## interstitial fluorine in low-density amorphous InGaZnO₄ (4.75 g/cm³), Fermi level at the conduction band minimum, against ½F2
r2SCAN results
remark: a learned potential made the glass; not checked against measurements
std. dev. of formation energy over sites, q = -1: 0.21 eV

## H_O (one H on an O site) in amorphous In-Ga-Zn oxide with In:Ga:Zn = 3:1:1, Fermi level at the conduction band minimum, against ½O2 and ½H2
r2SCAN results
remark: a learned potential made the glass; not checked against measurements
std. dev. of formation energy over sites, q = +1: 0.40 eV

## interstitial H in amorphous In-Ga-Zn oxide (In:Ga:Zn = 4:2:3), Fermi level at the conduction band minimum, against ½H2
HSE06 results
remark: a learned potential made the glass; not checked against measurements; some of its traps are shallow in r2SCAN, and may ionise in a larger cell
std. dev. of formation energy over sites, q = -1: 0.43 eV

## V_OH defect (one H inside an O vacancy) in amorphous Ga₂O₃, Fermi level at the conduction band minimum, against ½O2 and ½H2
HSE06 (relaxed in HSE06) results
remark: a learned potential made the glass; not checked against measurements
std. dev. of formation energy over sites, q = +1: 0.40 eV
std. dev. of formation energy over sites, q = -1: 0.38 eV

## a-InGaZnO (In:Ga:Zn = 4:1:1) with one O atom replaced by F, Fermi level at the conduction band minimum, against ½F2 and ½O2
DD-PBE0 results
remark: a learned potential made the glass; not checked against measurements; some sites trap no further electrons
std. dev. of formation energy over sites, q = +1: 0.29 eV

## interstitial oxygen in amorphous indium gallium zinc oxide (In:Ga:Zn = 1:1:4), Fermi level at the conduction band minimum, against ½O2
HSE06 results
remark: a learned potential made the glass; not checked against measurements, and a related check on crystals missed
std. dev. of formation energy over sites, q = 0: 0.21 eV
std. dev. of formation energy over sites, q = -2: 0.40 eV

## amorphous indium gallium oxide (1:2 In:Ga) with one O replaced by Cl, Fermi level at the conduction band minimum, against ½Cl2 and ½O2
HSE06 (relaxed in HSE06) results
remark: a learned potential made the glass; not checked against measurements; some of its traps are shallow in r2SCAN, and may ionise in a larger cell
std. dev. of formation energy over sites, q = -1: 0.62 eV

## V_O filled by one H in amorphous In-Ga-O, In:Ga = 1:1, Fermi level at the conduction band minimum, against ½O2 and ½H2
DD-PBE0 results
remark: a learned potential made the glass; not checked against measurements
std. dev. of formation energy over sites, q = +1: 0.40 eV